the surface reaction SiH$_{3}$CH$_{3}$* → SiH$_{2}$CH$_{3}$* + H* over NiSi(111) (Ni/Si termination) at a Me-amd coverage of 1.9 per nm² (1.54 nm² cell, Me-amd: N,N'-dimethylacetamidinate) was studied in harmonic transition-state theory on r2SCAN+rVV10//rev-vdW-DF2 (remark: the same calculation in rev-vdW-DF2 missed its lab check on clean surfaces' barriers; the layer rearranges into a higher form than its reference, and a lower one may exist; the search may have missed a lower arrangement of the layer), where its log₁₀(k_−1/s⁻¹), reverse step, per site with θ = 1 for each reacting adsorbate, T = 300 °C equals -0.1.
the reaction Ru(CH3)Cp(CO)2* → Ru(cyclo[CCHCHCHCH])(CH3)(CO)2* + H* on Ru(0001) was studied in harmonic transition-state theory on r2SCAN+rVV10//rev-vdW-DF2 (remark: the same calculation in rev-vdW-DF2 missed its lab check on barriers; a ligand is bound by another atom than usual; an adsorbate's ring lies on the surface, and has nearly left its metal; it probably has a faster way to split), where its log₁₀(k_−1/s⁻¹), reverse step, per site with θ = 1 for each reacting adsorbate, T = 300 °C equals -3.7.
the reaction AlH(CH3)2* → AlH(CH3)* + CH3* on Al-terminated RuAl(100) precovered with 1.9 dmbd per nm² (1.61 nm² cell, dmbd: 2,3-dimethylbutadiene) was studied in harmonic transition-state theory on RPBE//rev-vdW-DF2 (remark: the program warned about an electronic state), where its log₁₀(k_−1/s⁻¹), reverse step, per site with θ = 1 for each reacting adsorbate, T = 300 °C equals 3.2.
the reaction Al(C2H5)(Cp)* → Al(C2H5)* + (Cp)* on Al-terminated Ni2Al3(10-11) was studied in harmonic transition-state theory on RPBE//rev-vdW-DF2 (remark: the saddle has no imaginary mode on a rigid slab), where its log₁₀(k_−1/s⁻¹), reverse step, per site with θ = 1 for each reacting adsorbate, T = 300 °C equals 6.1.
Cl transfer to the surface (SiHCl$_{3}$* → SiHCl$_{2}$* + Cl*) on the Si-terminated (112) slab of tetragonal MoSi$_{2}$ with a preadsorbed Mo layer of 19.4 atoms nm⁻² (slab cell with a surface area of 1.24 nm²) was studied in harmonic transition-state theory on RPBE//rev-vdW-DF2 (remark: the surface itself rearranges; the layer rearranges into a lower form than its reference; a pose with a barely broken bond is lower; an adsorbed state may be short-lived; no saddle was found on the path; further bonds break past the saddle), where its log₁₀(k_−1/s⁻¹), reverse step, per site with θ = 1 for each reacting adsorbate, T = 300 °C equals -19.5.
Within harmonic transition-state theory on RPBE//rev-vdW-DF2, the reaction SiH2Cl2* → SiHCl2* + H* on Si-terminated PtSi(011) (axes b < a < c) precovered with 3.8 CH3 per nm² (slab cell with a surface area of 1.58 nm²) is found to have a log₁₀(k_−1/s⁻¹), reverse step, per site with θ = 1 for each reacting adsorbate, T = 300 °C of 0.1 and a log10 of the reactive sticking coefficient at 300 °C, neglecting site blocking by the layer of -8.5.
Within harmonic transition-state theory on RPBE//rev-vdW-DF2, the reaction Si2H6* → 2 SiH3* on Si-terminated CoSi2(111) precovered with 1.3 iPr-amd per nm² (1.49 nm² cell, iPr-amd: N,N'-diisopropylacetamidinate) is found to have a log₁₀(k_−1/s⁻¹), reverse step, per site with θ = 1 for each reacting adsorbate, T = 300 °C of -9.7 and a log10 of the reactive sticking coefficient at 300 °C, neglecting site blocking by the layer of -24.8.
Within harmonic transition-state theory on rev-vdW-DF2, the Si$_{3}$H$_{8}$* → SiH$_{3}$SiH$_{2}$* + SiH$_{3}$* step on Si-terminated C54 TiSi$_{2}$(111) at a C$_{6}$H$_{6}$ pre-coverage of 1.7 nm⁻² (slab cell with a surface area of 1.82 nm²) (remark: this method missed its lab check on clean surfaces' barriers) is found to have a log₁₀(k_−1/s⁻¹), reverse step, per site with θ = 1 for each reacting adsorbate, T = 300 °C of 2.7 and a log10 of the reactive sticking coefficient at 300 °C, neglecting site blocking by the layer of -5.1.
Within harmonic transition-state theory on optB88-vdW//rev-vdW-DF2, *RhCl(CO) → *RhCl + *CO on Rh(211) (CO precoverage 5.6 nm⁻²) (slab cell with a surface area of 1.07 nm²) (remark: the same calculation in rev-vdW-DF2 missed its lab check on clean surfaces' barriers; the saddle has no imaginary mode on a rigid slab; the saddle is mainly another motion than the bond's breaking) is found to have a log₁₀(k_−1/s⁻¹), reverse step, per site with θ = 1 for each reacting adsorbate, T = 300 °C of 10.8.
Within harmonic transition-state theory on rev-vdW-DF2, the reaction Ir(EtCp)* → Ir(cyclo[C(CH2CH2)CHCHCHCH])* + H* on Ir(100) (remark: this method missed its lab check on barriers; an adsorbate's ring lies on the surface, and has nearly left its metal) is found to have a log₁₀(k_−1/s⁻¹), reverse step, per site with θ = 1 for each reacting adsorbate, T = 300 °C of 3.4.
decomposition of SiH$_{3}$Cl* to SiH$_{3}$* + Cl* on Ru/Si-terminated RuSi(110) in the CsCl structure type, preloaded with 7.2 Cl/nm² (slab cell with a surface area of 0.97 nm²) was studied in harmonic transition-state theory on optB88-vdW//rev-vdW-DF2 (remark: the same calculation in rev-vdW-DF2 missed its lab check on clean surfaces' barriers; the saddle has no imaginary mode on a rigid slab; the surface itself rearranges; the layer rearranges into a higher form than its reference, and a lower one may exist), where its log₁₀(k_−1/s⁻¹), reverse step, per site with θ = 1 for each reacting adsorbate, T = 300 °C equals 7.6 and its log10 of the reactive sticking coefficient at 300 °C, neglecting site blocking by the layer equals -5.7.
Within harmonic transition-state theory on RPBE//rev-vdW-DF2, TaCl* dissociation to Ta* + Cl* on Si-precovered (15.7 nm⁻²) Si-terminated TaSi$_{2}$(10$\bar{1}$2) (slab cell with a surface area of 1.53 nm²) (remark: the surface itself rearranges; the layer rearranges into a lower form than its reference; an adsorbed state may be short-lived; the layer has a lower arrangement that the search missed; the layer rearranges into a higher form than its reference, and a lower one may exist; the layer is metastable; only an estimate, as no saddle converged) is found to have a log₁₀(k_−1/s⁻¹), reverse step, per site with θ = 1 for each reacting adsorbate, T = 300 °C of 13.1.